{"compound": "K3B3O4(OH)4·2H2O", "space_group": "Cmc21", "method": "r²SCAN", "B0 [GPa]": 38}
{"compound": "Sc2CuZn", "space_group": "Cmcm", "method": "r²SCAN", "B0 [GPa]": 87}
{"compound": "Sr2HfRuO6", "space_group": "I4/m", "method": "r²SCAN", "density [g/cc]": 7.10}
{"compound": "Al2CrS4", "space_group": "Imma", "method": "r²SCAN", "(ρλ)_max (worst transport axis) [×10⁻¹⁶ Ω m²]": 395}
{"compound": "GdBiSe3", "space_group": "R3m", "method": "r2SCAN+rVV10", "magnetization M [μ_B/atom]": 0.00}
{"compound": "Sc3Ag2Zn4", "space_group": "C2/m", "method": "r²SCAN", "reflectivity at 450 nm [%]": 48, "reflectivity at 550 nm [%]": 49, "reflectivity at 633 nm [%]": 58, "reflectivity at 650 nm [%]": 60}
{"compound": "C14H12N6O6Zn", "space_group": "P21/c", "method": "r2SCAN+SOC", "r2SCAN band gap with spin-orbit coupling [eV]": 2.38}
{"compound": "MoCoRu2", "space_group": "P4/mmm", "method": "r²SCAN", "avg. Bader charge (Mo) [e]": 0.82, "avg. Bader charge (Co) [e]": -0.06, "avg. Bader charge (Ru) [e]": -0.38}